InTeS2 (R-3m), (10-10) surface, 5.4 Å film by DFT (PBEsol) (remark: doubtful) → density of states within about 0.2 eV of the Fermi level 0.459 states/eV per atom